Calculated properties

- CoCu (P-3m1), (10-10) surface, 4.3 Å film: DFT (PBEsol) surface energy 2.2 J m-2